* Mg2Ag4SnGeSe8 (C2, #5): mBJ E_onset (α = 10 μm⁻¹) 2.102 eV, R(589 nm) 26.79 %, refractive index n (λ = 589 nm) 3.064, extinction coefficient k at 589 nm 0.474, refractive index n (λ = 193 nm) 2.251, extinction coefficient k at 193 nm 1.650
* wurtzite aluminium nitride: TPSS E_onset (α = 10 μm⁻¹) 5.522 eV, R(589 nm) 13.89 %, refractive index n (λ = 589 nm) 2.188, extinction coefficient k at 589 nm 0.000, refractive index n (λ = 193 nm) 3.183, extinction coefficient k at 193 nm 0.785; vs experiment: refractive index 2.11 (at 1550 nm, 300 K)
* CuBC4N4 (P-43m): evGW0@PBEsol E_onset (α = 10 μm⁻¹) 5.795 eV, R(589 nm) 6.877 %, refractive index n (λ = 589 nm) 1.711, extinction coefficient k at 589 nm 0.000, refractive index n (λ = 193 nm) 2.339, extinction coefficient k at 193 nm 1.136
* Cu2HgGeTe2S2 (Fmm2, #42): TASK E_onset (α = 10 μm⁻¹) 1.551 eV, R(589 nm) 32.16 %, refractive index n (λ = 589 nm) 3.153, extinction coefficient k at 589 nm 1.159, refractive index n (λ = 193 nm) 2.150, extinction coefficient k at 193 nm 1.542
* HgZn4SSe4 (F222, #22): HSE E_onset (α = 10 μm⁻¹) 2.815 eV, R(589 nm) 24.12 %, refractive index n (λ = 589 nm) 2.907, extinction coefficient k at 589 nm 0.244, refractive index n (λ = 193 nm) 2.955, extinction coefficient k at 193 nm 1.949
* Cu2GaAlS4 (Fmm2, #42): HLE16 E_onset (α = 10 μm⁻¹) 3.224 eV, R(589 nm) 17.95 %, refractive index n (λ = 589 nm) 2.469, extinction coefficient k at 589 nm 0.050, refractive index n (λ = 193 nm) 2.232, extinction coefficient k at 193 nm 1.629
* CsHg2TlTe3Se (P1, #1): CAM-B3LYP E_onset (α = 10 μm⁻¹) 4.501 eV, R(589 nm) 15.54 %, refractive index n (λ = 589 nm) 2.302, extinction coefficient k at 589 nm 0.000, refractive index n (λ = 193 nm) 2.436, extinction coefficient k at 193 nm 1.436
* Hg2MgBe2Se3Te2 (Cm, #8): mTASK E_onset (α = 10 μm⁻¹) 2.738 eV, R(589 nm) 22.18 %, refractive index n (λ = 589 nm) 2.768, extinction coefficient k at 589 nm 0.173, refractive index n (λ = 193 nm) 2.736, extinction coefficient k at 193 nm 0.937